Computed values

Formula & System & Method & Remark & Result \\
\hline
organosilicate glass (SiCOH) with CH3/Si = 1/3 (Si30C10O55H30 model) & one N2 molecule, single-cell bottleneck, center-to-nearest-atom distance 1.34 Å in the pristine glass, closest approach 2.47 Å between N and H & r2SCAN+rVV10 & not checked against measurements; the glass is a bond-switching model & percolation barrier for permeation through the glass, measured from the free gas 0.50 eV; zero-point energy correction to the permeation barrier 0.04 eV \\
amorphous HfO2 & one Ne atom, at one cell's bottleneck, centred 1.31 Å from the nearest atom of the undisturbed glass, closest contact Ne to O 2.22 Å & r2SCAN on r2SCAN+rVV10 geometries & not checked against measurements; a learned potential made the glass; bonds of the glass change; the gas only turns or shifts at the saddle; a lower path may be missing & percolation barrier for permeation through the glass, measured from the free gas 3.09 eV; diffusion barrier (highest point on the lowest-barrier path through the glass, relative to the lowest-energy site) 1.95 eV \\
amorphous-phase TiO2 & one H2 molecule, one amorphous cell, at its Ti4O4 ring bottleneck, nearest atom 1.83 Å from the center in the gas-free matrix, minimum penetrant–matrix distance H–O 1.91 Å & r2SCAN on r2SCAN+rVV10 geometries & not checked against measurements; a learned potential made the glass; for the intact gas, which may also react with the glass & percolation barrier for permeation through the glass, measured from the free gas 1.54 eV; diffusion barrier (highest point on the lowest-barrier path through the glass, relative to the lowest-energy site) 1.30 eV \\
densified non-crystalline SiO2 & one HCl molecule, one amorphous cell, at its Si11O11 ring bottleneck, nearest atom 1.39 Å from the center in the gas-free matrix, minimum penetrant–matrix distance H–O 2.03 Å & r2SCAN on r2SCAN+rVV10 geometries & not checked against measurements; the glass is a bond-switching model; for the intact gas, which may also react with the glass & percolation barrier for permeation through the glass, measured from the free gas 3.45 eV; diffusion barrier (highest point on the lowest-barrier path through the glass, relative to the lowest-energy site) 2.88 eV \\
amorphous Si42C10O64 cell representing H-free SiOC with 9 at.% C & one CO2 molecule, site: one cell's bottleneck, ring: 6 Si, 2 C, 4 O, center to nearest atom of undisturbed glass: 1.61 Å, shortest contact: O–O 2.32 Å & r2SCAN on r2SCAN+rVV10 geometries & not checked against measurements; the glass is a bond-switching model; for the intact gas, which may also react with the glass & percolation barrier for permeation through the glass, measured from the free gas 3.35 eV; diffusion barrier (highest point on the lowest-barrier path through the glass, relative to the lowest-energy site) 3.60 eV \\
phosphosilicate glass with one P to eight Si (modelled as Si32P4O74) & one NO molecule, at one cell's bottleneck, in a ring of 9 Si, 1 P and 10 O atoms, centred 2.04 Å from the nearest atom of the undisturbed glass, closest contact N to O 2.55 Å & r2SCAN+rVV10 & not checked against measurements; the glass is a bond-switching model; the search can miss sites where the gas takes an electron or reacts & percolation barrier for permeation through the glass, measured from the free gas 0.51 eV; diffusion barrier (highest point on the lowest-barrier path through the glass, relative to the lowest-energy site) 0.87 eV; zero-point energy correction to the permeation barrier 0.05 eV \\
amorphous HfSiO4 & one Ar atom, at one cell's bottleneck, in a ring of 3 Hf, 4 Si and 7 O atoms, centred 1.53 Å from the nearest atom of the undisturbed glass, closest contact Ar to O 2.58 Å & rev-vdW-DF2 on r2SCAN+rVV10 geometries & not checked against measurements; a learned potential made the glass & percolation barrier for permeation through the glass, measured from the free gas 2.28 eV; diffusion barrier (highest point on the lowest-barrier path through the glass, relative to the lowest-energy site) 2.45 eV \\
a-SiO2 with OH:Si = 1:6 (Si36O75H6 cell) & one Ar atom, one amorphous cell, at its Si12O12 ring bottleneck, nearest atom 2.28 Å from the center in the gas-free matrix, minimum penetrant–matrix distance Ar–O 2.77 Å & r2SCAN+rVV10 & not checked against measurements; the glass is a bond-switching model & percolation barrier for permeation through the glass, measured from the free gas 0.39 eV; diffusion barrier (highest point on the lowest-barrier path through the glass, relative to the lowest-energy site) 0.69 eV; zero-point energy correction to the permeation barrier 0.02 eV \\
amorphous GeS2 & one H2 molecule, at one cell's bottleneck, centred 2.47 Å from the nearest atom of the undisturbed glass, closest contact H to S 2.48 Å & r2SCAN+rVV10 & not checked against measurements; a learned potential made the glass & percolation barrier for permeation through the glass, measured from the free gas 0.20 eV; diffusion barrier (highest point on the lowest-barrier path through the glass, relative to the lowest-energy site) 0.30 eV; zero-point energy correction to the permeation barrier 0.08 eV \\
BPSG with an atomic ratio B:P:Si = 3:2:14 (modeled as Si28B6P4O75) & one NH3 molecule, bottleneck of one cell, ring = 9 Si + 1 P + 10 O, d(bottleneck center–nearest atom) = 2.12 Å in the unperturbed host, guest–host d_min = 1.93 Å for H···O & PBE0-D3(BJ) on r2SCAN+rVV10 geometries & not checked against measurements; the glass is a bond-switching model; a lower path may be missing & percolation barrier for permeation through the glass, measured from the free gas 0.64 eV; diffusion barrier (highest point on the lowest-barrier path through the glass, relative to the lowest-energy site) 1.63 eV \\
amorphous-phase AlN & one He atom, one amorphous cell, at its Al5N5 ring bottleneck, nearest atom 1.12 Å from the center in the gas-free matrix, minimum penetrant–matrix distance He–N 2.02 Å & r2SCAN+rVV10 & not checked against measurements; a learned potential made the glass; bonds of the glass change & percolation barrier for permeation through the glass, measured from the free gas 2.64 eV; diffusion barrier (highest point on the lowest-barrier path through the glass, relative to the lowest-energy site) 2.25 eV; zero-point energy correction to the permeation barrier 0.07 eV \\
a-SiBCN (8 at.% H, Si28B24N54C8H10 supercell) & one NH3 molecule, at the limiting constriction of one cell, ringed by 3 Si, 4 B, 1 C and 6 N atoms, centre 1.67 Å from the nearest atom of the unperturbed matrix, nearest contact H–N at 1.84 Å & r2SCAN on r2SCAN+rVV10 geometries & not checked against measurements; the glass is a bond-switching model; for the intact gas, which may also react with the glass; a lower path may be missing & percolation barrier for permeation through the glass, measured from the free gas 1.86 eV; diffusion barrier (highest point on the lowest-barrier path through the glass, relative to the lowest-energy site) 2.63 eV \\